Within r2SCAN, the Nb-Rh compound NbRh (P4/mmm) ((100) in-plane biaxial strain of -0.8%) is found to have a density of states within about 0.2 eV of the Fermi level of 0.782 states/eV per atom, a mean Fermi velocity of 6.289 10⁵ m/s, an energy relative to the unstrained cell of 2.610 meV/atom and a mean in-plane stress, positive in tension of -3.325 GPa.
the hafnium molybdenum silicide Hf$_{2}$MoSi$_{6}$ (C222) was studied in AM05, where its density of states within about 0.2 eV of the Fermi level equals 0.240 states/eV per atom.
Within LDA, BaRh$_{2}$AsP (I4mm) is found to have a density of states within about 0.2 eV of the Fermi level of 0.619 states/eV per atom.
CaIrAl3 (I4mm) was studied in r2SCAN, where its density of states within about 0.2 eV of the Fermi level equals 0.510 states/eV per atom, its Drude plasma energy (mean over directions) equals 5.631 eV, its Drude plasma energy (in the basal plane) equals 5.809 eV, its Drude plasma energy (along c) equals 5.256 eV, its resistivity times mean free path, ρλ (mean over directions) equals 10.62 10⁻¹⁶ Ω m² and its resistivity times mean free path, ρλ (in the basal plane) equals 10.15 10⁻¹⁶ Ω m².
TaCuGa2 (P4/mmm) was studied in LAK, where its density of states within about 0.2 eV of the Fermi level equals 0.205 states/eV per atom and its mean Fermi velocity equals 7.954 10⁵ m/s.
Within r2SCAN, the Hf-Pt compound HfPt (P2$_{1}$/m) is found to have a density of states within about 0.2 eV of the Fermi level of 0.436 states/eV per atom, a mean Fermi velocity of 4.319 10⁵ m/s, a Drude plasma energy (mean over directions) of 4.072 eV and a resistivity times mean free path, ρλ (mean over directions) of 17.19 10⁻¹⁶ Ω m².
YAgGa (P63/mmc) was studied in HSEsol, where its density of states within about 0.2 eV of the Fermi level equals 0.478 states/eV per atom.
Within r2SCAN, L21 TiCu$_{2}$Al is found to have a density of states within about 0.2 eV of the Fermi level of 0.397 states/eV per atom and a mean Fermi velocity of 5.333 10⁵ m/s.
the Ir-Cu compound Ir$_{4}$Cu$_{3}$ (R3) (under 20 GPa) was studied in PBEsol, where its density of states within about 0.2 eV of the Fermi level equals 0.883 states/eV per atom.
Within r2SCAN, the calcium scandium arsenide CaScAs (P4/nmm) is found to have a density of states within about 0.2 eV of the Fermi level of 0.661 states/eV per atom, a Drude plasma energy (mean over directions) of 1.677 eV, a Drude plasma energy (in the basal plane) of 1.632 eV, a Drude plasma energy (along c) of 1.766 eV, a resistivity times mean free path, ρλ (mean over directions) of 40.00 10⁻¹⁶ Ω m² and a resistivity times mean free path, ρλ (in the basal plane) of 37.11 10⁻¹⁶ Ω m².
Within LDA, the zirconium ruthenium silicide Zr$_{2}$Ru$_{3}$Si (R$\bar{3}$m) is found to have a density of states within about 0.2 eV of the Fermi level of 0.983 states/eV per atom.
the V-Pd-Al compound VPd$_{2}$Al (Fm$\bar{3}$m) (in the VNi$_{2}$Al lattice) was studied in LDA (VWN), where its density of states within about 0.2 eV of the Fermi level equals 1.011 states/eV per atom, its mean Fermi velocity equals 2.756 10⁵ m/s and its largest spin moment on one atom equals 0.000 μB.